First-principles data

According to revPBE+D3, Si (remark: D3 may have made this false; without LO-TO splitting) has a highest zone-center phonon frequency of 527 cm-1. In experiments on Si (Fd-3m), the highest zone-centre phonon is 520 cm⁻¹ (Raman scattering).